Simulation summary

When Zr₂PbBaO₆ (Pmc2₁, No. 26) is calculated with r²SCAN, the magnetic moment per atom is 0.00 μB per atom. When ZnBaSb₂ (I4/mmm, No. 139) is calculated with r²SCAN, the magnetic moment per atom is 0.00 μB per atom. We ran r²SCAN on ZnBaGe₃ (Pnma, No. 62) and found that its magnetic moment per atom is 0.00 μB per atom. When Sn₃Sc₄O₁₂ (P1̄, No. 2) is calculated with r2SCAN+rVV10, the magnetic moment per atom is 0.00 μB per atom. When VCsN₂ (Fd3̄m, No. 227) is calculated with r2SCAN+rVV10, the magnetic moment per atom is 0.00 μB per atom. We ran r²SCAN on Ba2SrGe2 (P21/c) (remark: the magnetic order is undecided) and found that its magnetic moment per atom is 0.05 μB per atom. We ran r2SCAN+U on V₄BeO₉ (P4/n, No. 85) and found that its magnetic moment per atom is 0.00 μB per atom. When Sc2Ir2B (C2/c) is calculated with r²SCAN, the magnetic moment per atom is 0.00 μB per atom. We ran r²SCAN on WY₃N₅ (R3̄m, No. 166) and found that its magnetic moment per atom is 0.00 μB per atom. When Ca₅GeP₂ (C2/c, No. 15) is calculated with r2SCAN+rVV10, the magnetic moment per atom is 0.00 μB per atom. When GeSi2Te5 (P21/c) is calculated with r2SCAN+rVV10, the magnetic moment per atom is 0.00 μB per atom. When BiNbO3(O2) (P21/c) is calculated with r2SCAN+rVV10, the magnetic moment per atom is 0.00 μB per atom. When TiCu₂O₄ (I4/mmm, No. 139) is calculated with r²SCAN, the magnetic moment per atom is 0.00 μB per atom. We ran r²SCAN on Ni₂YC₂ (Pmc2₁, No. 26) and found that its magnetic moment per atom is 0.00 μB per atom. We ran r2SCAN+rVV10 on MoSn₂O₄ (P4₂/m, No. 84) and found that its magnetic moment per atom is 0.00 μB per atom. We ran r²SCAN on NiBe3 (Fm-3m) and found that its magnetic moment per atom is 0.00 μB per atom.